1. SrCaMnTiO6 (space group P21): r2SCAN+U quadrupole coupling size (Ca) 1.45 MHz, highest NQR line (Ca) 0.299 MHz, field gradient Vzz (Mn) 0.103 ×10²¹ V/m², field gradient's asymmetry (Mn) 0.38, quadrupole coupling size (Mn) 0.819 MHz, highest NQR line (Mn) 0.239 MHz
2. calcium zinc germanide (CaZnGe2) (space group P21/m): r²SCAN quadrupole coupling size (Zn) 9.99 MHz, highest NQR line (Zn) 2.80 MHz
3. C13H10BrNO2 (space group P-1): r2SCAN+rVV10 quadrupole coupling size (Br) 549 MHz, highest NQR line (Br) 274 MHz
4. ordered Sr0.5Ca0.5AgSb (space group P-3m1): r2SCAN+rVV10 quadrupole coupling size (Sb) 160 MHz, highest NQR line (Sb) 48.0 MHz
5. La-Pd-Au compound LaPd2Au (space group R-3m): r²SCAN quadrupole coupling size (Pd) 221 MHz, highest NQR line (Pd) 66.3 MHz
6. CaNiCu2Ga4 (space group R-3m): r²SCAN quadrupole coupling size (Ni) 3.60 MHz, highest NQR line (Ni) 1.80 MHz, field gradient Vzz (Cu) 0.23 ×10²¹ V/m², field gradient's asymmetry (Cu) 0.00, quadrupole coupling size (Cu) 1.22 MHz, highest NQR line (Cu) 0.611 MHz
7. Ba-Au-Zn-Ga compound BaAuZnGa2 (space group I-4m2): r²SCAN quadrupole coupling size (Zn) 2.92 MHz, highest NQR line (Zn) 0.876 MHz, field gradient Vzz (Ga) 1.94 ×10²¹ V/m², field gradient's asymmetry (Ga) 0.97, quadrupole coupling size (Ga) 8.04 MHz, highest NQR line (Ga) 4.61 MHz
8. RaYCuCoO5 (space group P4/nmm): r2SCAN+U quadrupole coupling size (Cu) 42.8 MHz, highest NQR line (Cu) 21.4 MHz, field gradient Vzz (Co) 19.0 ×10²¹ V/m², field gradient's asymmetry (Co) 0.00, quadrupole coupling size (Co) 193 MHz, highest NQR line (Co) 41.4 MHz
9. K2Li2ThTe4 (space group C2/m): r2SCAN+rVV10 quadrupole coupling size (Li) 0.024 MHz, highest NQR line (Li) 0.014 MHz, field gradient Vzz (Th) 8.32 ×10²¹ V/m², field gradient's asymmetry (Th) 0.57, quadrupole coupling size (Th) 626 MHz, highest NQR line (Th) 178 MHz
10. Ba-Pd-Ga compound BaPdGa (space group Pbcm): r²SCAN quadrupole coupling size (Pd) 161 MHz, highest NQR line (Pd) 47.6 MHz, field gradient Vzz (Ga) -6.26 ×10²¹ V/m², field gradient's asymmetry (Ga) 0.47, quadrupole coupling size (Ga) 25.9 MHz, highest NQR line (Ga) 13.4 MHz
11. Ca-Pt-Zn-Al compound Ca2Pt4ZnAl3 (space group P-4m2): r²SCAN quadrupole coupling size (Zn) 2.98 MHz, highest NQR line (Zn) 0.895 MHz
12. calcium palladium zinc phosphide (Ca2Pd7ZnP3) (space group I-4m2): r²SCAN quadrupole coupling size (Zn) 0.760 MHz, highest NQR line (Zn) 0.228 MHz
13. Sr2PrCu2GaO7 (space group Ima2): r2SCAN+U quadrupole coupling size (Cu) 62.0 MHz, highest NQR line (Cu) 31.0 MHz, field gradient Vzz (Ga) -9.10 ×10²¹ V/m², field gradient's asymmetry (Ga) 0.11, quadrupole coupling size (Ga) 37.6 MHz, highest NQR line (Ga) 18.8 MHz
14. CaRu3O12 (space group R3c): r²SCAN quadrupole coupling size (Ru) 90.5 MHz, highest NQR line (Ru) 25.6 MHz
15. C24H20AsI (space group I-4): r2SCAN+rVV10 quadrupole coupling size (I) 66.1 MHz, highest NQR line (I) 19.8 MHz
16. Co-Pt-Zn compound Co2Pt3Zn (space group P4/mmm): r²SCAN quadrupole coupling size (Zn) 7.23 MHz, highest NQR line (Zn) 2.17 MHz